La2 Pt3 Sc1 Si4 in P-4m2, neutral Sc-on-Pt antisite defect (Sc(Pt)) (5-fold site), calculated in a cell of 30 atoms | HSE12 | density of electronic states g(E) within roughly 0.4 eV on either side of the Fermi level 0.299 states/eV per atom